Compound; Functional; Result
Pbcn FeAl3Si2(110) on Pm-3m RuAl(110), fit 2; r2SCAN+rVV10; "work of separation 3.67 J/m²; shortest distance across 2.34 Å; contact potential -0.444 eV"
Pnma MoO3(100) on R-3m KSmS2(10-14); r2SCAN+rVV10; "work of separation 0.439 J/m²; shortest distance across 2.50 Å; interface dipole 1.64 eV"
Pm-3m SrMg(110) on P63/mmc Hf(0001); r2SCAN+rVV10; "work of separation 2.00 J/m²; shortest distance across 3.02 Å; contact potential -1.70 eV"
rhombohedral Ni₃S₂(101̄1) deposited on rhombohedral PdCoO₂(011̄5); r2SCAN+rVV10; "work of separation 1.78 J/m²; shortest distance across 2.12 Å; contact potential 0.392 eV"